Within DFT (LDA), PbSnSeS in C2 is found to have a highest zone-centre vibration of the computed cell of 198.5 cm⁻¹.
ordered Sc0.5Ga0.5N in C2/m was studied in DFT-PBE, where its highest zone-centre vibration of the computed cell equals 644.0 cm⁻¹.
ScF3 in R-3c was studied in PET-MAD-S 1.6 (machine-learned potential), where its highest zone-centre vibration of the computed cell equals 631.4 cm⁻¹.
Within Stillinger-Weber (force field), a sheet of ordered Mo0.5W0.5Te2 is found to have a highest zone-centre vibration of the computed cell of 315.2 cm⁻¹.